MoNi4Pd2Zn (P-4m2); BEEF-vdW; N(E) within ~0.4 eV of E<sub>F</sub>: 0.809 states/eV per atom; enthalpy of mixing ΔH<sub>mix</sub> from the P4/mmm end members MoPd<sub>6</sub>Zn and MoNi<sub>6</sub>Zn: 38.60 meV per atom
Ba<sub>2</sub>AgZn<sub>3</sub> (#69), Au-for-Ag substitution (Au<sub>Ag</sub>), 1 in 4; r2SCAN meta-GGA; N(E) within ~0.4 eV of E<sub>F</sub>: 0.691 states/eV per atom
Ti<sub>2</sub>Pt<sub>3</sub>S<sub>5</sub>Se<sub>5</sub> (#156), neutral S vacancy defect (Vac<sub>S</sub>) (site 3 of 5), 45-atom cell; r2SCAN+D3(BJ); N(E) within ~0.4 eV of E<sub>F</sub>: 0.307 states/eV per atom
Zr<sub>2</sub>TiVC<sub>4</sub> (#160); MGGAC; N(E) within ~0.4 eV of E<sub>F</sub>: 0.258 states/eV per atom
LaV<sub>2</sub>Si<sub>2</sub>C (#123), neutral C vacancy defect (Va<sub>C</sub>), 24-atom cell; HSE06 hybrid DFT; N(E) within ~0.4 eV of E<sub>F</sub>: 0.408 states/eV per atom
Ti<sub>4</sub>PdS<sub>8</sub> (#12), neutral S vacancy defect (Vac<sub>S</sub>) (site 2 of 3), 26-atom cell; BEEF-vdW; N(E) within ~0.4 eV of E<sub>F</sub>: 0.507 states/eV per atom
Ru<sub>6</sub>NiCu<sub>2</sub>Al<sub>5</sub> (#99), Fe-for-Ru substitution (Fe<sub>Ru</sub>) (site 3 of 6), 16.7% Fe; HSE06 hybrid DFT (remark: doubtful: the cells may be in different spin or electronic states, so their differences needn't come from the stated change); N(E) within ~0.4 eV of E<sub>F</sub>: 0.397 states/eV per atom; total spin moment m<sub>s</sub> of the cell: 6.117 μ_B
Ca<sub>2</sub>Ir<sub>2</sub>GeSi (#99), neutral Si vacancy defect (Vac<sub>Si</sub>), 24-atom cell; r2SCAN meta-GGA; N(E) within ~0.4 eV of E<sub>F</sub>: 0.468 states/eV per atom
MgTiCu<sub>4</sub>In<sub>2</sub> (#123), neutral In vacancy defect (Vac<sub>In</sub>) (site 1 of 2), 32-atom cell; r2SCAN meta-GGA; N(E) within ~0.4 eV of E<sub>F</sub>: 0.372 states/eV per atom
WC-type niobium mononitride, Pd-for-Nb substitution (Pd<sub>Nb</sub>), 1 in 18; HISS; N(E) within ~0.4 eV of E<sub>F</sub>: 0.083 states/eV per atom
AgGa<sub>6</sub> (#123), neutral Ga vacancy defect (Vac<sub>Ga</sub>) (12-fold site), 28-atom cell; DFT-LDA; N(E) within ~0.4 eV of E<sub>F</sub>: 0.383 states/eV per atom
Ti<sub>3</sub>Au<sub>5</sub> (#123); DFT (PBEsol); N(E) within ~0.4 eV of E<sub>F</sub>: 0.843 states/eV per atom; degree of spin polarisation around E<sub>F</sub>: 0.59 %; maximum atom-resolved spin moment: 0.323 μ_B
La<sub>2</sub>AgSi<sub>3</sub> (#69); HSE06 hybrid DFT; N(E) within ~0.4 eV of E<sub>F</sub>: 0.308 states/eV per atom
zirconium trialuminide (#12), neutral Al vacancy defect (Vac<sub>Al</sub>) (site 1 of 3), 32-atom cell; DFT (PBEsol) (remark: doubtful: it relaxed to a cell whose proportions differ from the given one's by over 8%); N(E) within ~0.4 eV of E<sub>F</sub>: 0.324 states/eV per atom
CsRbNbCl<sub>4</sub>Br<sub>2</sub> (#119); LDA+SOC; N(E) within ~0.4 eV of E<sub>F</sub>: 0.777 states/eV per atom
Nb<sub>2</sub>Pt<sub>9</sub>Au (#123), neutral Nb vacancy defect (Vac<sub>Nb</sub>), 24-atom cell; r2SCAN+SOC; N(E) within ~0.4 eV of E<sub>F</sub>: 0.732 states/eV per atom
Ba<sub>5</sub>InGa<sub>2</sub> (#140), neutral Ar interstitial (Ar<sub>i</sub>), 32-atom cell; HSE06 hybrid DFT; N(E) within ~0.4 eV of E<sub>F</sub>: 0.782 states/eV per atom
Ta<sub>2</sub>Sn<sub>3</sub>Se<sub>10</sub> (#164), neutral antisite Ta on the Sn sublattice (Ta<sub>Sn</sub>) (site 2 of 2), 45-atom cell; MS-B86bl; N(E) within ~0.4 eV of E<sub>F</sub>: 0.302 states/eV per atom
Sr<sub>2</sub>Pd<sub>4</sub>CuSi<sub>3</sub> (#115); MS0; N(E) within ~0.4 eV of E<sub>F</sub>: 0.488 states/eV per atom
Y<sub>2</sub>SiSe (#123); optB88-vdW; N(E) within ~0.4 eV of E<sub>F</sub>: 0.264 states/eV per atom
ZrSc<sub>3</sub>Ir<sub>6</sub>In<sub>4</sub> (#6); r2SCAN meta-GGA; N(E) within ~0.4 eV of E<sub>F</sub>: 0.556 states/eV per atom; enthalpy of mixing ΔH<sub>mix</sub> from the R3m end members Sc<sub>2</sub>Ir<sub>3</sub>In<sub>2</sub> and Zr<sub>2</sub>Ir<sub>3</sub>In<sub>2</sub>: 3.396 meV per atom
HfTaCrN3 (C2/m); HISS; N(E) within ~0.4 eV of E<sub>F</sub>: 0.188 states/eV per atom; degree of spin polarisation around E<sub>F</sub>: 18.56 %; maximum atom-resolved spin moment: 3.229 μ_B
HfSTe (#164), Sb-for-Te substitution (Sb<sub>Te</sub>), 1 in 8; optB88-vdW; N(E) within ~0.4 eV of E<sub>F</sub>: 0.295 states/eV per atom
Ni<sub>2</sub>AuInSb (#156), neutral Au vacancy defect (Vac<sub>Au</sub>), 45-atom cell; BLYP; N(E) within ~0.4 eV of E<sub>F</sub>: 0.463 states/eV per atom
Pd8Zn2Sb (C2/m); r2SCAN meta-GGA; N(E) within ~0.4 eV of E<sub>F</sub>: 0.421 states/eV per atom
SrHfP<sub>2</sub> (#160), Te-for-P substitution (Te<sub>P</sub>) (6-fold site), 1 in 14; r2SCAN meta-GGA; N(E) within ~0.4 eV of E<sub>F</sub>: 0.188 states/eV per atom
Ca4PtBiO (I4mm), neutral O vacancy, 35-atom cell; DFT (PBEsol); N(E) within ~0.4 eV of E<sub>F</sub>: 0.379 states/eV per atom
CuAl2-type Ta<sub>2</sub>Ni (#140), Ti-for-Ni substitution (Ti<sub>Ni</sub>), 1 in 8; r2SCAN+rVV10; N(E) within ~0.4 eV of E<sub>F</sub>: 0.864 states/eV per atom
Au<sub>7</sub>CdAg<sub>2</sub> (#12); WC; N(E) within ~0.4 eV of E<sub>F</sub>: 0.272 states/eV per atom
Mn2AgSnSe4 (I-42m), neutral Sn vacancy, 32-atom cell; DFT-LDA; N(E) within ~0.4 eV of E<sub>F</sub>: 0.165 states/eV per atom; total spin moment m<sub>s</sub> of the cell: 0.000 μ_B; maximum atom-resolved spin moment: 4.354 μ_B
YAg<sub>7</sub>Al<sub>5</sub> (#5), neutral antisite Ag on the Al sublattice (Ag<sub>Al</sub>) (site 2 of 3), 26-atom cell; r2SCAN meta-GGA; N(E) within ~0.4 eV of E<sub>F</sub>: 0.306 states/eV per atom
Rh6CuAl5 (Cmmm); r2SCAN meta-GGA; N(E) within ~0.4 eV of E<sub>F</sub>: 0.257 states/eV per atom